First-principles data

| Formula | Theory | Shortest distance to an Rh atom at the transition state of the lowest-barrier hop [angstrom] | zTS − z_top(clean) for the lowest-barrier hop [angstrom] | Bader charge in the transition state (TS) of the easiest hop [e] | Adatom local spin magnetic moment, magnitude, by Hirshfeld analysis at the saddle of the minimum-barrier hop [Bohr magnetons] |
|---|---|---|---|---|---|
| one adsorbed W atom on an Rh(110) substrate | DFT-PBEsol | 2.34 | 0.89 | 0.78 | 0.00 |